First-principles data

crystal, symmetry, system, functional, remark, result
Pb2Sn2S3Te, Amm2, -, r2SCAN+rVV10+SOC, -, volume 26.7 Å³/atom
BSi2P, I-42d, "boron-site gallium, on 1 of 10 sublattice sites", r2SCAN+D3(BJ), -, substitution energy 1.37 eV
PtSe, P42/m, -, HSE06, -, calculated smallest direct gap 1.152 eV
Hf2VC3, I4/mmm, "(110) surface, 6.7 Å film", r2SCAN, -, mean distance to the nearest neighbour 2.125 Å; distance between the film's outermost nuclei 4.590 Å; shortest distance between two atoms 1.952 Å
In3Ga5TeSe7, P3m1, "neutral indium vacancy (site 3 of 3), 48-site supercell", rVV10, -, calculated gap between filled and empty levels 0.000 eV
K2NaLiAg4I8, P222, -, HSE06, -, median energy of the optical transitions 7.334 eV
CaNiGa2, Cmcm, "(001) surface plane, thickness t = 13.8 Å", HSE06, -, work function 4.05 eV
Ti4TaW13, Cm, far pair, PBEsol, -, density of states within about 0.4 eV of the Fermi level 0.765 states/eV per atom
MnN, I4/m, -, PBEsol+DMFT, -, largest lasting moment of a d shell in the paramagnet 0.474 μB; largest instantaneous moment of a d shell 2.052 μB; mass enhancement of the quasiparticles 1.608
B6As5Sb, Pm, "neutral boron vacancy (site 5 of 6), 48-atom cell, chemical potentials of the pure elements", r2SCAN+D3(BJ)-ATM, doubtful: it includes the strain energy of another functional's geometry, formation energy 2.19 eV
NaBH4, P42/nmc, -, HSE06, -, volume 9.1 Å³/atom
Li2IrBr6, P-31m, -, r2SCAN+D3(BJ), -, net magnetic moment 0.11 μB/atom